Computed values

N$_{2}$O* → NO* + N* on ethylbenzene-precovered Ru(0001) (1.3 molecules/nm²), 1.59 nm² cell, PhEt: ethylbenzene by harmonic transition-state theory on RPBE//rev-vdW-DF2 → 200 °C forward rate constant, log10(k/s⁻¹) 9.9, 300 °C forward rate constant, log10(k/s⁻¹) 10.4, 400 °C forward rate constant, log10(k/s⁻¹) 10.8, log10(k$_{rev}$/s⁻¹) at 300 °C, per site at unit coverages -6.2, log10 of the probability of reaction per impinging gas molecule at 300 °C, provided the layer does not block it -3.1